When an O atom (neighbours Ga at 1.84 Å (which has 4 O), Ga at 1.90 Å (5 O), Ga at 1.94 Å (4 O); 1.95 Å from the defect) at an O vacancy with one H 4.0 Å away (charge +1; as H on metal; the missing O was bonded to 3 Ga; the metals nearest to the vacant site are Ga at 1.7 Å, Ga at 2.1 Å, Ga at 2.4 Å, Ga at 3.0 Å and Ga at 3.4 Å) in amorphous ternary oxide containing gallium and zinc in a mole ratio of 5 to 1 is calculated with r2SCAN (remark: such values missed their lab check; a learned potential made the glass; includes a lasting rearrangement of the glass), the quadrupole coupling C_Q of ¹⁷O is 4.06 MHz and the field-gradient asymmetry η is 0.71. When an O atom (bonded to 3 In and 1 Zn at 2.08 to 2.19 Å) in amorphous In-Zn oxide (In:Zn = 2:1) (defect-free, quenched sample 5) is calculated with r2SCAN (remark: such values missed their lab check; a learned potential made the glass), the quadrupole coupling C_Q of ¹⁷O is -3.47 MHz and the field-gradient asymmetry η is 0.76. We ran HSE06 on r2SCAN geometries on an O atom (bonded to 1 Ga and 2 Zn at 1.82 to 1.94 Å) in amorphous ternary oxide containing gallium and zinc in a mole ratio of 2 to 1 (defect-free, quenched sample 5) (remark: such values missed their lab check; a learned potential made the glass) and found that its quadrupole coupling C_Q of ¹⁷O is 4.13 MHz. When an O atom (bonded to 1 Ga and 3 Zn; 3.26 Å from the defect) at an O vacancy with one H 3.6 Å away (charge -1; as H on metal; the missing O was bonded to 2 In and 1 Zn; the metals nearest to the vacant site are Zn at 1.4 Å, Ga at 1.5 Å, In at 2.4 Å, Zn at 2.9 Å and Zn at 3.5 Å) in amorphous phase of InGaZnO4 (3 K/ps quench) is calculated with r2SCAN (remark: such values missed their lab check; a learned potential made the glass; metals trap two of the electrons, and in HSE06 such forms are almost never as stable as charge +1; the sign means little, as η is near 1), the quadrupole coupling C_Q of ¹⁷O is -2.50 MHz and the field-gradient asymmetry η is 0.90. We ran HSE06 on r2SCAN geometries on an O atom (bonded to 3 In and 1 Zn; 3.16 Å from the defect) at an O vacancy (charge +2; the missing O was bonded to 2 In and 2 Zn; nearest metals Zn at 2.1 Å, Zn at 2.3 Å, In at 2.4 Å, In at 2.4 Å and Zn at 2.8 Å) in amorphous ternary oxide containing indium and zinc in a mole ratio of 1 to 2 (remark: such values missed their lab check; a learned potential made the glass; includes a lasting rearrangement of the glass) and found that its quadrupole coupling C_Q of ¹⁷O is -3.33 MHz. We ran r2SCAN on an O atom (bonded to 1 In, 2 Ga and 1 Zn; 3.32 Å from the defect) at an O vacancy (charge 0; the missing O was bonded to 2 Ga and 2 Zn; nearest metals Ga at 1.5 Å, Zn at 1.6 Å, Zn at 2.3 Å, Ga at 2.7 Å and Ga at 3.5 Å) in a-InGaZnO (In:Ga:Zn = 1:3:6) (remark: such values missed their lab check; a learned potential made the glass) and found that its quadrupole coupling C_Q of ¹⁷O is -1.36 MHz and its field-gradient asymmetry η is 0.40. When an O atom (bonded to 2 Ga and 2 Zn; 2.62 Å from the defect) at interstitial H (charge -1; as a hydroxyl; nearest metals Zn at 2.4 Å, Ga at 2.4 Å, Zn at 2.4 Å, Zn at 2.6 Å and Ga at 3.2 Å) in amorphous ternary oxide containing gallium and zinc in a mole ratio of 1 to 1 is calculated with LAK on r2SCAN geometries (remark: such values missed their lab check; a learned potential made the glass; metals trap two of the electrons; includes a lasting rearrangement of the glass), the quadrupole coupling C_Q of ¹⁷O is -3.12 MHz. We ran r2SCAN on an O atom (bonded to 1 In and 3 Zn at 1.95 to 2.17 Å) in amorphous ternary oxide containing indium and zinc in a mole ratio of 1 to 1 (defect-free, quenched sample 6) (remark: such values missed their lab check; a learned potential made the glass) and found that its quadrupole coupling C_Q of ¹⁷O is 2.81 MHz and its field-gradient asymmetry η is 0.64. When an O atom (neighbours Ga at 1.83 Å (which has 4 O), Ga at 1.94 Å (4 O), In at 2.08 Å (5 O); 2.47 Å from the defect) at interstitial H (charge -1; as H on metal; nearest metals Ga at 1.6 Å, In at 2.0 Å, Ga at 2.7 Å, In at 2.7 Å and Ga at 3.3 Å) in amorphous In-Ga oxide (In:Ga = 1:1) is calculated with HSE06 on r2SCAN geometries (remark: such values missed their lab check; a learned potential made the glass; usually not the lowest form at this charge), the quadrupole coupling C_Q of ¹⁷O is 5.76 MHz and the field-gradient asymmetry η is 0.11. When an O atom (neighbours Ga at 1.91 Å (which has 3 O), In at 2.10 Å (5 O), In at 2.20 Å (5 O); 3.1 Å from the defect) at an O vacancy with one H 2.0 Å away (charge -1; as H on metal; the missing O was bonded to 1 In, 1 Ga and 1 Zn; the metals nearest to the vacant site are Zn at 1.6 Å, Ga at 1.7 Å, In at 2.3 Å, Zn at 3.4 Å and In at 3.4 Å) in amorphous In-Ga-Zn oxide (In:Ga:Zn = 5:1:6) is calculated with LAK on r2SCAN geometries (remark: such values missed their lab check; a learned potential made the glass; it may ionize in a larger cell; metals trap two of the electrons, and in HSE06 such forms are almost never as stable as charge +1), the quadrupole coupling C_Q of ¹⁷O is -3.76 MHz and the field-gradient asymmetry η is 0.76. When an O atom (bonded to 2 In, 1 Ga and 1 Zn at 2.02 to 2.16 Å) in a-InGaZnO (In:Ga:Zn = 2:1:2) (defect-free, quenched sample 6) is calculated with HSE06 on r2SCAN geometries (remark: such values missed their lab check; a learned potential made the glass; the sign means little, as η is near 1), the quadrupole coupling C_Q of ¹⁷O is 2.32 MHz. When an O atom (bonded to 3 Ga; 3.56 Å from the defect) at interstitial H (charge -1; as a hydroxyl; nearest metals Ga at 2.3 Å, Ga at 2.5 Å, Ga at 2.5 Å, Ga at 2.6 Å and Ga at 2.7 Å) in a-InGaZnO (In:Ga:Zn = 1:4:1) is calculated with HSE06 on r2SCAN geometries (remark: such values missed their lab check; a learned potential made the glass; it may ionize in a larger cell; metals trap two of the electrons, and in HSE06 such forms are almost never as stable as charge +1), the quadrupole coupling C_Q of ¹⁷O is 6.09 MHz.